{"compound": "TiTaC2", "space_group": "Fd-3m, No. 227", "method": "RPBE", "density of states within about 0.4 eV of the Fermi level [states/eV per atom]": 0.288}
{"compound": "InGaNSb", "space_group": "Pmm2", "method": "PBE", "energy of formation [eV per atom]": 0.12}
{"compound": "Cu2AsCl", "space_group": "P3m1, No. 156", "system": "under biaxial strain of -1% in the (0001) plane", "method": "PBEsol", "strain normal to the (0001) plane [%]": 0.775}
{"compound": "Mo2SSe3", "system": "sheet, +0.75% biaxial strain in its plane", "method": "PBEsol", "remark": "doubtful", "ionization potential [eV]": 5.36}